Computed values

Task: estimate the r2SCAN meta-GGA result for orthorhombic YbPd₂Si (Pnma).
Answer: modulus of the Yb atomic spin moment with SO coupling 0.24 μ_B and spin contribution to the total magnetic moment with SOC 0.25 μB per formula unit

Q: What does r2SCAN meta-GGA give for monoclinic Co₂Ir (C2/m)?
A: The shear modulus is 108 GPa, the E is 281 GPa, the negative ratio of transverse to axial strain is 0.30, the density is 13.9 g/cm^3, the bulk modulus is 232 GPa and the universal anisotropy is 0.87.

Task: estimate the r2SCAN meta-GGA result for the 121Sb Mössbauer spectrum of Ti4Sb2N (I4/mmm).
Answer: chemical isomer shift of antimony with respect to InSb 1.98 mm/s and electric field gradient asymmetry η at the antimony nucleus 0.11

Q: What does r2SCAN meta-GGA give for tetragonal ZnGa₈ (I4/mmm)?
A: The unscreened free-electron (Drude) plasma energy is 10.65 eV, the minimum unscreened ħω_p over polarizations is 10.60 eV, the ħω of the lowest plasmon is 13.71 eV, the plasmonic FOM (−Re ε/Im ε) at 633 nm is 3.4, the absorptance averaged over the solar spectrum in the opaque limit is 7 % and the daylight transmission at 10 nm thickness is 8 %.